DFT results

* bixbyite In<sub>2</sub>O<sub>3</sub>, Ga<sub>In</sub>-H<sub>i</sub> complex, +1 charge state, on the indium site with 6 oxygen neighbors between 2.13 and 2.23 Å: r2SCAN meta-GGA (remark: such values missed their lab check, which had only other elements) initial-state ΔBE(In 3d) vs. defect-free crystal (single atom at r = 2.3 Å from defect center) 0.57 eV, In 3d binding energy shift from the defect-free crystal in the initial-state approximation, for one atom 2.4 Å from the defect centre (lower value of 2 site types at this distance) 0.39 eV, initial-state chemical shift of the indium 3d binding energy, referenced to the perfect lattice, for the atom with the higher value of 2 distinct kinds lying 2.4 Å from the centre of the defect 0.51 eV, initial-state ΔBE(In 3d) vs. defect-free crystal (single atom at r = 3.8 Å from defect center) 0.44 eV, initial-state In 3d core-level binding-energy shift relative to the perfect crystal, averaged over 2 atoms 4.5 Å from the defect center 0.29 eV
* GaInO<sub>4</sub>Zn (P2/m), point defect W<sub>In</sub>, ordered Ga/Zn rows, defect charge +3, site: In, nearest neighbors: 6 × O at 2.15–2.21 Å: r2SCAN meta-GGA (remark: such values missed their lab check, which had only other elements) In 3d binding energy shift from the defect-free crystal in the initial-state approximation, for one atom 3.3 Å from the defect centre (lower value of 2 site types at this distance) 0.97 eV, initial-state chemical shift of the indium 3d binding energy, referenced to the perfect lattice, for the atom with the higher value of 2 distinct kinds lying 3.3 Å from the centre of the defect 1.12 eV, initial-state ΔE<sub>B</sub>(In 3d) w.r.t. perfect crystal (avg. of 2 atoms at r = 3.4 Å from defect center, lower-valued of 2 site types at this r) 1.06 eV, initial-state chemical shift of the indium 3d binding energy, referenced to the perfect lattice, for the atom with the higher value of 2 distinct kinds lying 3.4 Å from the centre of the defect 1.29 eV, initial-state ΔBE(In 3d) vs. defect-free crystal (single atom at r = 3.5 Å from defect center) 1.18 eV, initial-state ΔBE(Zn 2p) vs. defect-free crystal (single atom at r = 3.6 Å from defect center) 0.87 eV